Computed values

monoclinic samarium pyrogermanate (space group C2/m, #12), wavelength: 193, thickness: 2000, diameter: 50, bias: 4.5, gap: HSE06, bands: semilocal, shift: -1.5 by AMSET (on r2SCAN's bands) (remark: with an input set by hand) => electron mobility in the photodiode 24.8 cm²/(V s), μh (photodiode) 1.2 cm²/(V s)
orthorhombic yttrium germanide Y2Ge (space group Cmcm, #63), spin-orbit: if heavy by r2SCAN => r2SCAN resistivity of a square wire of width 8 nm at room temperature, including any spin-orbit correction 95.3 uOhm cm